r2SCAN+SOC run on Tl2PbOsO6 [R-3] finished: energy separation of the spin-split valence bands = 0.00 meV, valence-band spin-splitting coefficient α = 0.00 eV Å, spin-orbit split-off energy of the conduction band = 0.37 eV, spin-splitting energy ΔE (CB) = 0.00 meV, spin-splitting parameter α of the conduction band = 0.00 eV Å
r2SCAN run on Cr4GaAl [P4/mmm] finished: 400–700 nm absorption cross section per volume of a sphere in water in the small-particle limit = 9.8 μm²/μm³, 700–1350 nm absorption cross section per volume of a sphere in water in the small-particle limit = 3.2 μm²/μm³
r2SCAN run on La2NiPt [Amm2] finished: real part of the dielectric function at 633 nm = -2.7, Im(ε) at 633 nm = 19
r2SCAN run on MgZr2Au [P4mm] finished: plasma frequency ωp = 3.94 eV, rms Fermi velocity ⟨v_F²⟩^(1/2) = 5.68 ×10⁵ m/s, λ × ρ0 = 19.2 ×10⁻¹⁶ Ω m², minimum plasma frequency = 3.88 eV, ωp,max = 3.98 eV, figure of merit ρλ along the optimal transport axis = 18.6 ×10⁻¹⁶ Ω m²